Simulation summary

compound	case	theory	remark	result
gaseous WCpH2	name: (cyclopentadienyl)dihydridotungsten	ωB97M-V//ωB97X-D3(BJ)	not checked against measurements; a ground state's spin is unsure	ionisation energy (vertical) 7.41 eV; IE_ad 6.87 eV; E(neutral) − E(anion) with both at the neutral equilibrium geometry 0.82 eV; adiabatic electron affinity (AEA) 0.81 eV
pair of neutral Se and In atoms in vacuum	lowest electronic state found, classical scattering by the repulsive part of the potential, In striking Se at rest, by laboratory energy	scalar-relativistic r2SCAN	not checked against measurements	elastic stopping cross section at 245 eV 552 eV Å²; elastic stopping cross section at 736 eV 1070 eV Å²; elastic stopping cross section at 2454 eV 2000 eV Å²; elastic stopping cross section at 7362 eV 3130 eV Å²